DFT results

CdCuAl4O8 [No. 216] by PBEsol → average volume per atom 10 Å³/atom
PdNi6Al [No. 123] by revTPSS → average DOS within approximately ±0.2 eV of the Fermi level 1.161 states/eV per atom, spin polarisation near the Fermi level -58.45 %, maximum site-projected spin moment 0.502 μB
InGa2AlO6 [Cm], +1.5% biaxial strain in the (001) plane, other dimensions held by PBE → computed direct gap Eg,dir 1.931 eV
Ca2Bi [No. 139] by PBE → lattice parameter a 4.868 Å, c-axis lattice parameter 17.03 Å, ρ 4.759 g/cm³, mean nearest-neighbour distance 3.276 Å; vs expt.: a = 4.72, c = 16.54 Å (X-ray diffraction)
In2CO [No. 156] by PBEsol → lattice parameter a 3.658 Å, c-axis lattice parameter 5.611 Å, ρ 6.579 g/cm³, mean nearest-neighbour distance 2.181 Å
4H-BaMnO3, +3% biaxial strain in the (11-20) plane by PBE+U (remark: not the ground state) → total magnetic moment per atom 0.6 μB/atom
NbTiN2 [No. 187] by PET-OMAD-S (machine-learned potential) → ΔHf -1.6 eV/atom
zinc-blende AlP by r2SCAN → ΔHf -0.7 eV/atom; vs expt.: formation enthalpy -167 kJ/mol, or -0.865 eV/atom (zinc blende, 298 K)
ZrPtSSe3 [No. 156] by PBE+D3(BJ) → average volume per atom 22 Å³/atom
β-Si3N4 [No. 176], started as P63 by PBEsol → computed band gap 4.2 eV; vs expt.: Si3N4 (amorphous): band gap 5.0 eV (298 K)
WNbAl10 [P312], -3% uniaxial strain along [0001] by vdW-DF (remark: doubtful) → average DOS within approximately ±0.4 eV of the Fermi level 0.297 states/eV per atom
HfNbN2 [P-3m1], on the lattice of HfZrN2 by r2SCAN → mean nearest-neighbour distance 2.263 Å, ⟨dNN⟩ (Nb site, 6-fold coordination) 2.275 Å